Compound  Case  Method  Result
cyclo[CCH2CH2CHCHCH2CH2CH] adsorbed on Al/Cu-terminated θ-CuAl2(101)  -  rev-vdW-DF2  shortest interfacial C–Al bond, adsorbate C to surface Al 2.00 Å; shortest interfacial C–Cu bond, adsorbate C to surface Cu 2.22 Å; longest C-C bond length in the adsorbate 1.55 Å
adsorbed CH2CN on Al-terminated NiAl(100)  -  rev-vdW-DF2  shortest interfacial C–Al bond, adsorbate C to surface Al 2.08 Å; shortest interfacial N–Al bond, adsorbate N to surface Al 1.90 Å; d(C–H) in the adsorbate 1.10 Å; d(C–C) in the adsorbate 1.43 Å; d(C–N) in the adsorbate 1.36 Å
Al(CH3CH(CH2)CH3)(acac) adsorbed on Al-terminated Ni2Al3(10-11)  acac: acetylacetonate  rev-vdW-DF2  shortest interfacial C–Al bond, adsorbate C to surface Al 2.07 Å; shortest interfacial O–Al bond, adsorbate O to surface Al 1.84 Å; maximum Al–C bond distance in the adsorbate 2.48 Å; longest C-C bond length in the adsorbate 1.54 Å; d(Al–O) in the adsorbate 1.85 Å; maximum C–O bond distance in the adsorbate 1.59 Å
adsorbed CH3 on the aluminum-terminated (110) surface of Al3Ti already bearing 3.6 CH3CH(CH3)O per square nanometer  simulation cell of 1.4 nm² in the surface plane  rev-vdW-DF2  shortest interfacial C–Al bond, adsorbate C to surface Al 2.03 Å; d(C–H) in the adsorbate 1.10 Å